First-principles data

crystal  symmetry  case  functional  remark  result
gaseous In(OH)  -  name: hydroxoindium  ωB97X-D3(BJ)  -  harmonic normal-mode frequency no. 1 of 3 counted from the lowest 428 1/cm; harmonic normal-mode frequency no. 2 of 3 counted from the lowest 558 1/cm; harmonic normal-mode frequency no. 3 of 3 counted from the lowest 3920 1/cm
baddeleyite-type HfO2  -  tantalum-hydrogen pair (Ta_Hf–H_i), charge 0, C1 symmetry, local vibrational mode: the 2nd highest of 3  PBEsol at r2SCAN's lattice  -  harmonic vibrational wavenumber 1230 1/cm
c-Si  -  indium-oxygen pair (In_Si–O_i), charge +1, Cs symmetry, local vibrational mode: the highest of 2, an asymmetric Si-O-Si stretch  r2SCAN  the structure may be metastable in r2SCAN  harmonic vibrational wavenumber 970 1/cm; vibrational wavenumber in the harmonic approximation using a cell with 64 sites and a single k point 961 1/cm; harmonic LVM frequency with the defect's ¹⁶O replaced by ¹⁸O 928 1/cm; harmonic frequency with one ²⁸Si atom 1.63 Å from the defect's O replaced by ³⁰Si 965 1/cm
hydroxylated α-Al2O3(0001), with 15.3 bridging OH per nm²  -  band of the bend of CH bonded to two C and Hf (the 2nd highest in wavenumber of 8 such; one mode per cell) at the reacting site after the step O-H* + Hf(MeCp)2Me(OMe) → O-Hf(MeCp)2(OMe)* + CH4, 1.4 nm² cell  PBEsol  such values missed their lab check in r2SCAN+rVV10; the product may have lower forms  ω_harm 1205 1/cm
β-Si3N4(0001) surface terminated with 6.0 NH2 and 6.0 NH per nm²  -  band of the symmetric N-H stretch of weakly hydrogen-bonded NH2 bonded to Si (one mode per cell) at the reacting site after the step N-H* + SiMe3Cl → N-SiMe3* + HCl, 1.5 nm² cell  rev-vdW-DF2  such values missed their lab check in r2SCAN+rVV10; the product may have lower forms  ω_harm 3409 1/cm
amorphous SiO2 slab bearing 4.1 OH per square nanometer of surface  -  band of the bend of OH bonded to Hf and Si (mixed with the Si-O stretch of O bonded to Hf and Si; the higher in wavenumber of 2 such; one mode per cell) at the reacting site before the step O-H* + (O)2HfCl2* → (O)3HfCl* + HCl (earlier: HfCl4 binds at O-H and loses Cl as HCl, then the grafted group loses Cl as HCl to another O-H), 1.5 nm² cell  rev-vdW-DF2  such values missed their lab check in r2SCAN+rVV10; one small patch, and a learned potential made the glass  ω_harm 1000 1/cm
gaseous RuFCl  -  name: chlorofluororuthenium  ωB97X-D3(BJ)  -  harmonic normal-mode frequency no. 1 of 4 counted from the lowest 92 1/cm; harmonic normal-mode frequency no. 2 of 4 counted from the lowest 95 1/cm; harmonic normal-mode frequency no. 3 of 4 counted from the lowest 397 1/cm; harmonic normal-mode frequency no. 4 of 4 counted from the lowest 633 1/cm
4H-SiC  -  carbon-phosphorus pair (C_Si–P_Si), 4H polytype, charge +1, C1 symmetry, local vibrational mode: the highest of 7, mostly of atoms other than the defect's C and P, in a phonon gap  HSE06 at r2SCAN's lattice  its lab check passed, but had no case like this  harmonic vibrational wavenumber 731 1/cm
gaseous HfHF2  -  name: difluorohydridohafnium  ωB97X-D3(BJ)  -  harmonic normal-mode frequency no. 1 of 6 counted from the lowest 27 1/cm; harmonic normal-mode frequency no. 2 of 6 counted from the lowest 143 1/cm; harmonic normal-mode frequency no. 3 of 6 counted from the lowest 501 1/cm; harmonic normal-mode frequency no. 4 of 6 counted from the lowest 644 1/cm; harmonic normal-mode frequency no. 5 of 6 counted from the lowest 661 1/cm; harmonic normal-mode frequency no. 6 of 6 counted from the lowest 1655 1/cm
gaseous SiFCl⁻  -  doublet, anion of: chlorofluorosilylene  ωB97X-D3(BJ)  -  harmonic normal-mode frequency no. 1 of 3 counted from the lowest 219 1/cm; harmonic normal-mode frequency no. 2 of 3 counted from the lowest 377 1/cm; harmonic normal-mode frequency no. 3 of 3 counted from the lowest 700 1/cm
2H-MoS2  -  carbon-vacancy pair (C_S–V_S), 2H polytype, at the measured lattice, charge -2, C3v symmetry, local vibrational mode: the 2nd highest of 2  r2SCAN  -  harmonic vibrational wavenumber 515 1/cm; ω_harm (¹²C → ¹³C at the defect's C) 501 1/cm
Hf1 O4 Zr1  Pc  carbon-on-oxygen substitution, polar orthorhombic phase, Hf and Zr in alternate (001) planes, charge +2, at a 4-fold site of O, C1 symmetry, local vibrational mode: the highest of 2, mainly a stretch of O-C  RPBE at r2SCAN's lattice  its lab check passed, but had no case like this  harmonic vibrational wavenumber 854 1/cm
gaseous TeCl3⁺  -  singlet, cation of: tellurium trichloride  ωB97X-D3(BJ)  -  harmonic normal-mode frequency no. 1 of 6 counted from the lowest 142 1/cm; harmonic normal-mode frequency no. 2 of 6 counted from the lowest 142 1/cm; harmonic normal-mode frequency no. 3 of 6 counted from the lowest 173 1/cm; harmonic normal-mode frequency no. 4 of 6 counted from the lowest 438 1/cm; harmonic normal-mode frequency no. 5 of 6 counted from the lowest 438 1/cm; harmonic normal-mode frequency no. 6 of 6 counted from the lowest 450 1/cm
beta-Ga2O3  -  carbon-carbon pair (C_O–C_O), charge -2, at a 3-fold site of O, Ci but nearly C2h symmetry, local vibrational mode: the 2nd highest of 3, shared by the defect's C and C  PBEsol at r2SCAN's lattice  its lab check passed, but had no case like this; may lie within the host's longitudinal optical band  harmonic vibrational wavenumber 832 1/cm
gaseous TaClBr2⁺  -  doublet, cation of: dibromochlorotantalum  ωB97X-D3(BJ)  -  harmonic normal-mode frequency no. 1 of 6 counted from the lowest 26 1/cm; harmonic normal-mode frequency no. 2 of 6 counted from the lowest 70 1/cm; harmonic normal-mode frequency no. 3 of 6 counted from the lowest 91 1/cm; harmonic normal-mode frequency no. 4 of 6 counted from the lowest 305 1/cm; harmonic normal-mode frequency no. 5 of 6 counted from the lowest 351 1/cm; harmonic normal-mode frequency no. 6 of 6 counted from the lowest 475 1/cm
2H-WSe2  P63/mmc  hydrogen interstitial, 2H polytype, at the measured lattice, charge +1, D3h symmetry, local vibrational mode: the highest of 2, 2-fold degenerate  r2SCAN  -  harmonic vibrational wavenumber 1351 1/cm; harmonic frequency from the reduced set of displacements used to compare functionals 1353 1/cm; harmonic frequency with the defect's H replaced by D 957 1/cm
gaseous VO2Cl  -  name: chlorodioxovanadium  ωB97X-D3(BJ)  -  harmonic normal-mode frequency no. 1 of 6 counted from the lowest 105 1/cm; harmonic normal-mode frequency no. 2 of 6 counted from the lowest 189 1/cm; harmonic normal-mode frequency no. 3 of 6 counted from the lowest 348 1/cm; harmonic normal-mode frequency no. 4 of 6 counted from the lowest 517 1/cm; harmonic normal-mode frequency no. 5 of 6 counted from the lowest 1123 1/cm; harmonic normal-mode frequency no. 6 of 6 counted from the lowest 1140 1/cm
GaN(0001), with NH2 on three in four of the top Ga atoms and NH3 on the rest  -  band of the rock of NH3 bonded to Ga (mixed with the rock of NH2 bonded to Ga; wag of NH2 bonded to Ga; the lower in wavenumber of 2 such; 5 modes per cell), 1.0 nm² cell  rev-vdW-DF2  the slab has an unscreened polarization field  intensity-weighted centroid of the harmonic frequencies 879 1/cm
sinoite (Si2N2O)  -  boron-hydrogen pair (B_Si–H_i), charge 0, C1 symmetry, local vibrational mode: the highest of 2, mainly a stretch of O-H  RPBE at r2SCAN's lattice  -  harmonic vibrational wavenumber 3724 1/cm
Ge(111) with an adlayer of H  -  loss peak (mostly the Ge-H stretch of GeH bonded to three Ge) in the infrared difference spectrum (after less before, reacting groups only, field normal to the surface, 20 cm-1 line width) of the step AsH3(g) + H* → AsH2* + H2(g) (at a surface Ge atom), 1.2 nm² cell  r2SCAN+rVV10  the product may have lower forms  ω_harm 2044 1/cm
clean Cu(111) surface  -  band of the up-and-down vibration of H bonded to three Cu (one mode per cell) at the reacting site after the step EtSH → SEt* + H* (EtSH dissociates at a bond to H), 0.9 nm² cell  rev-vdW-DF2  such values missed their lab check in r2SCAN+rVV10; the product may have lower forms  ω_harm 1081 1/cm
wurtzite ZnO  P63mc  vacancy-hydrogen pair (V_Zn–H_i), charge -1, Cs symmetry, local vibrational mode: the highest of 5 found about its light atoms, mainly a stretch of O-H  r2SCAN  further local modes may be missing  harmonic vibrational wavenumber 3481 1/cm; harmonic frequency with the defect's H replaced by D 2535 1/cm; ¹⁸O-labelled mode wavenumber in the harmonic approximation (label replacing one ¹⁶O at 0.98 Å from the H of the defect) 3470 1/cm
gaseous ZrBr3⁺  -  singlet, cation of: zirconium tribromide  ωB97X-D3(BJ)  -  harmonic normal-mode frequency no. 1 of 6 counted from the lowest 64 1/cm; harmonic normal-mode frequency no. 2 of 6 counted from the lowest 74 1/cm; harmonic normal-mode frequency no. 3 of 6 counted from the lowest 74 1/cm; harmonic normal-mode frequency no. 4 of 6 counted from the lowest 307 1/cm; harmonic normal-mode frequency no. 5 of 6 counted from the lowest 373 1/cm; harmonic normal-mode frequency no. 6 of 6 counted from the lowest 373 1/cm
clean Co(0001) surface  -  gain peak (mostly the umbrella of CH3 bonded to C) in the infrared difference spectrum (after less before, reacting groups only, field normal to the surface, 20 cm-1 line width) of the step EtSH → SEt* + H* (EtSH dissociates at a bond to H), 0.8 nm² cell  r2SCAN+rVV10  such values missed their lab check in r2SCAN+rVV10; the product may have lower forms  ω_harm 1384 1/cm
gaseous CrI3⁺  -  quintet, rearranged, cation of: chromium triiodide  ωB97X-D3(BJ)  -  harmonic normal-mode frequency no. 1 of 6 counted from the lowest 26 1/cm; harmonic normal-mode frequency no. 2 of 6 counted from the lowest 48 1/cm; harmonic normal-mode frequency no. 3 of 6 counted from the lowest 103 1/cm; harmonic normal-mode frequency no. 4 of 6 counted from the lowest 183 1/cm; harmonic normal-mode frequency no. 5 of 6 counted from the lowest 244 1/cm; harmonic normal-mode frequency no. 6 of 6 counted from the lowest 335 1/cm